DFT results

compound  system  method  remark  thermodynamic charge transition level ε(+3/+1) referenced to the GaN valence band maximum [eV]
F on N's site with added H near the interface of Si3N4 on the polar faces of GaN  6.1 Å inside GaN from interface 1, Si₃N₄/GaN on the (0001) Ga face  HISS  one site in one model; the same calculation in HSE06 missed its lab check  2.05